First-principles data

Task: estimate the r2SCAN+rVV10 result for Sr2MnTe3 (Pnma, orthorhombic).
Answer: electrons per atom (filled shells, Mn 3d) 5.4, band centre from the valence band top (filled shells, Mn 3d) -2.95 eV, electrons per atom (filled shells, Te 5s) 1.8, band centre from the valence band top (filled shells, Te 5s) -10.40 eV, electrons per atom (filled shells, Te 5p) 5.2 and band centre from the valence band top (filled shells, Te 5p) -1.91 eV

Q: What does DFT-r2SCAN give for Ta2V4C3P3 (C2/c, monoclinic)?
A: The electrons per atom (filled shells, Ta 5d) is 4.0, the electrons per atom (filled shells, V 3d) is 3.9, the band centre from the Fermi level (filled shells, V 3d) is -3.08 eV, the electrons per atom (filled shells, C 2p) is 3.3, the band centre from the Fermi level (filled shells, C 2p) is -4.83 eV and the electrons per atom (filled shells, P 3p) is 3.7.

Q: What does r2SCAN+rVV10 give for Tl3CeBr7 (Cm, monoclinic)?
A: The electrons per atom (filled shells, Tl 6s) is 1.9, the band centre from the valence band top (filled shells, Tl 6s) is -3.42 eV, the electrons per atom (filled shells, Tl 6p) is 0.8, the electrons per atom (filled shells, Ce 5d) is 2.0, the electrons per atom (filled shells, Ce 4f) is 1.0 and the band centre from the valence band top (filled shells, Ce 4f) is -1.03 eV.

Task: estimate the DFT-r2SCAN result for La8CoIrPt2 (P2/m, monoclinic).
Answer: electrons per atom (filled shells, La 5d) 2.1, band centre from the Fermi level (filled shells, La 5d) -1.84 eV, electrons per atom (filled shells, La 4f) 0.2, band centre from the Fermi level (filled shells, La 4f) -2.10 eV, electrons per atom (filled shells, Co 3d) 7.9 and band centre from the Fermi level (filled shells, Co 3d) -1.75 eV

Task: estimate the DFT-r2SCAN result for La4Re6O19 (I23, cubic).
Answer: electrons per atom (filled shells, O 2p) 4.8 and band centre from the Fermi level (filled shells, O 2p) -5.29 eV

Q: What does r2SCAN+U give for NaCe2Br6 (P-31m)?
A: The electrons per atom (filled shells, Ce 5d) is 1.2, the band centre from the valence band top (filled shells, Ce 5d) is -5.29 eV, the electrons per atom (filled shells, Ce 4f) is 1.4, the band centre from the valence band top (filled shells, Ce 4f) is -0.96 eV, the electrons per atom (filled shells, Br 4p) is 5.4 and the band centre from the valence band top (filled shells, Br 4p) is -5.08 eV.

Q: What does DFT-r2SCAN give for YTi2Rh4Al (R-3m, rhombohedral)?
A: The electrons per atom (filled shells, Al 3p) is 2.2 and the band centre from the Fermi level (filled shells, Al 3p) is -3.97 eV.

Q: What does DFT-r2SCAN give for Sc6As3P2Te (C2/m, monoclinic)?
A: The electrons per atom (filled shells, Sc 3d) is 1.8, the electrons per atom (filled shells, As 4s) is 1.6, the band centre from the Fermi level (filled shells, As 4s) is -11.12 eV, the electrons per atom (filled shells, As 4p) is 4.1, the band centre from the Fermi level (filled shells, As 4p) is -3.00 eV and the electrons per atom (filled shells, P 3p) is 4.1.